Calculated properties

Task: estimate the PBE result for the v_F[0] defect in cubic RbMgF3 (35 atoms per supercell).
Answer: total magnetic moment per cell 1 μB and largest on-site spin moment 0.039 μB